4H-SiC (P63mc), Na on C's site, 4H polytype, hexagonal (h) C site, charge +2, 1 unpaired electron, Na relaxed off the site, like an interstitial beside a vacancy, no free-carrier scattering, averaged over directions; HSE06 (partly with r2SCAN force constants) + T-matrix and Boltzmann transport (remark: the same calculation in r2SCAN missed its lab check on dopants that give free carriers; the defect's scattering is probably a little low; leaves out scattering by the defect's spin or reorientation; may not be converged in the phonon mesh; from a small supercell, whose images affect the defect strongly; rough, as a distortion around the defect is nearly unstable); lattice thermal conductivity at 300 K (1e17 defects/cm³) 469 W/(m K); lattice thermal conductivity at 300 K (1e18 defects/cm³) 447 W/(m K); lattice thermal conductivity at 300 K (1e19 defects/cm³) 335 W/(m K); lattice thermal conductivity at 300 K (1e20 defects/cm³) 140 W/(m K)
ZnInGaO4 (R3m), B on In's site, ordered model, charge +3, 1 unpaired electron, B relaxed off the site, no free-carrier scattering, 1e20 defects/cm³; HSE06 (partly with r2SCAN force constants) + T-matrix and Boltzmann transport (remark: the same calculation in r2SCAN missed its lab check on dopants that give free carriers; the defect's scattering is probably a little low; leaves out scattering by the defect's spin or reorientation; the real, disordered material conducts heat much less well); lattice thermal conductivity at 300 K (perpendicular to c) 17.3 W/(m K); lattice thermal conductivity at 300 K (along c) 12.4 W/(m K)
beta-Ga2O3 (C2/m, #12), Ga-site Sr (SrGa), Ga_oct site, q = -1, 1×10²⁰ defects cm⁻³, without phonon-electron scattering, cell with b < c < a; PBEsol (partly with r2SCAN force constants) + T-matrix and Boltzmann transport (remark: the same calculation in r2SCAN missed its lab check on dopants that give free carriers; the defect's scattering is probably a little low); lattice thermal conductivity at 300 K (along a) 9.77 W/(m K); lattice thermal conductivity at 300 K (along b) 16.2 W/(m K); lattice thermal conductivity at 300 K (perpendicular to a and b) 12.4 W/(m K)